Simulation summary

Q: What does DFT-r2SCAN give for Y₂Cd₃Si (space group Pmc2₁, No. 26)?
A: The bulk modulus is 70 GPa.

Q: What does DFT-r2SCAN give for alpha-Rh₂O₃?
A: The bulk modulus is 251 GPa.